* Mg16ZrAl12 [#160]: r2SCAN product of resistivity and electron mean free path along the least favourable axis 26.8 ×10⁻¹⁶ Ω m²
* TiNbMoZn [#99]: r2SCAN product of resistivity and electron mean free path along the least favourable axis 12.5 ×10⁻¹⁶ Ω m²
* Ni6Sn2Si [#189]: r2SCAN product of resistivity and electron mean free path along the least favourable axis 24.2 ×10⁻¹⁶ Ω m²
* Ba3Sr4Mg [#123]: r2SCAN product of resistivity and electron mean free path along the least favourable axis 118 ×10⁻¹⁶ Ω m², transport spin polarisation 14 %
* AgZnAl2 [#160]: r2SCAN product of resistivity and electron mean free path along the least favourable axis 13.2 ×10⁻¹⁶ Ω m²
* Ca3Zn2Si3 [#63]: r2SCAN product of resistivity and electron mean free path along the least favourable axis 59.8 ×10⁻¹⁶ Ω m²
* Sc3Ag [#74]: r2SCAN product of resistivity and electron mean free path along the least favourable axis 79.9 ×10⁻¹⁶ Ω m²
* Y2NiP [#38]: r2SCAN product of resistivity and electron mean free path along the least favourable axis 38.7 ×10⁻¹⁶ Ω m², transport spin polarisation 7 %
* W5Al [#65]: r2SCAN product of resistivity and electron mean free path along the least favourable axis 22.7 ×10⁻¹⁶ Ω m²
* RhGeTe4 [Cmc21]: r2SCAN+rVV10 product of resistivity and electron mean free path along the least favourable axis 108 ×10⁻¹⁶ Ω m²
* Cu2Au4Al3 [#15]: r2SCAN product of resistivity and electron mean free path along the least favourable axis 16.8 ×10⁻¹⁶ Ω m²
* Fe5Ga2Al [#139]: r2SCAN product of resistivity and electron mean free path along the least favourable axis 14.1 ×10⁻¹⁶ Ω m², transport spin polarisation 83 %
* VCuSi [#62]: r2SCAN product of resistivity and electron mean free path along the least favourable axis 59.8 ×10⁻¹⁶ Ω m²
* NbMo14Al [Cmmm]: r2SCAN product of resistivity and electron mean free path along the least favourable axis 15.1 ×10⁻¹⁶ Ω m²
* Sr2Ag3Zn4Al [#115]: r2SCAN product of resistivity and electron mean free path along the least favourable axis 23.0 ×10⁻¹⁶ Ω m²
* BaTiTe3 [#194]: r2SCAN+rVV10 product of resistivity and electron mean free path along the least favourable axis 68.2 ×10⁻¹⁶ Ω m²
* La2Pd3Zn [#69]: r2SCAN product of resistivity and electron mean free path along the least favourable axis 24.2 ×10⁻¹⁶ Ω m²
* BaCuGe [#62]: r2SCAN product of resistivity and electron mean free path along the least favourable axis 160 ×10⁻¹⁶ Ω m²
* NiGe [#194]: r2SCAN product of resistivity and electron mean free path along the least favourable axis 12.0 ×10⁻¹⁶ Ω m²
* NiZnGa4 [#124]: r2SCAN product of resistivity and electron mean free path along the least favourable axis 9.55 ×10⁻¹⁶ Ω m²
* Y8CuTe4Se3 [#166]: r2SCAN+rVV10 product of resistivity and electron mean free path along the least favourable axis 35.6 ×10⁻¹⁶ Ω m²
* Ag3Zn7Ga [#156]: r2SCAN product of resistivity and electron mean free path along the least favourable axis 12.9 ×10⁻¹⁶ Ω m²
* CoRh2Pd [#160]: r2SCAN product of resistivity and electron mean free path along the least favourable axis 24.1 ×10⁻¹⁶ Ω m²
* Nb4GeC2N [P-6m2]: r2SCAN product of resistivity and electron mean free path along the least favourable axis 18.3 ×10⁻¹⁶ Ω m²
* RuIn2 [P4/mmm]: r2SCAN product of resistivity and electron mean free path along the least favourable axis 14.7 ×10⁻¹⁶ Ω m²
* HfNi3 [P63/mmc]: r2SCAN product of resistivity and electron mean free path along the least favourable axis 52.8 ×10⁻¹⁶ Ω m²
* PdAs4 [#14]: r2SCAN product of resistivity and electron mean free path along the least favourable axis 24.9 ×10⁻¹⁶ Ω m²
* La2RuSe [#99]: r2SCAN+rVV10 product of resistivity and electron mean free path along the least favourable axis 63.5 ×10⁻¹⁶ Ω m²
* Ta5W6Mo [#71]: r2SCAN product of resistivity and electron mean free path along the least favourable axis 9.03 ×10⁻¹⁶ Ω m²
* Sr2Pt6SiAs [#166]: r2SCAN product of resistivity and electron mean free path along the least favourable axis 46.7 ×10⁻¹⁶ Ω m²
* Ba2AlSi [#38]: r2SCAN product of resistivity and electron mean free path along the least favourable axis 240 ×10⁻¹⁶ Ω m², transport spin polarisation 18 %
* HoPt2In [#194]: r2SCAN product of resistivity and electron mean free path along the least favourable axis 16.1 ×10⁻¹⁶ Ω m²